- InP (space group F-43m), under a constant hydrostatic pressure of 4 GPa, in shear on (111) along [11-2], other stresses relaxed, stress and strain counted from the hydrostatic state: DFT-r2SCAN shortest In–P bond length at peak stress among bonds present in the unstrained crystal 2.51 angstrom, largest separation of initially neighbouring indium and phosphorus atoms at the highest stress reached 2.56 angstrom